DFT results

formula & system & functional & remark & binding energy of the aluminum 2p core level from the Fermi energy, calibrated using one experimental line [eV] \\
\hline
TiN(001)/a-HfO2/TiN(001) stack with 5.2 extra O atoms per nm² & added Al atom (bonded to 2 O at 1.77 to 1.81 Å and 2 N at 1.86 to 1.90 Å; 0.9 Å outside the electrode's outer plane) at Al on Ti's site (0.9 Å outside the electrode's outer plane) in a stack & PBEsol ΔSCF on r2SCAN geometries & atoms' shifts narrowly missed their lab check; one small model of the interface; the stack has a lower, rebuilt form; includes a wider rearrangement of the stack; atoms move off their sites; the oxide's binding energies are probably too high & 73.50 \\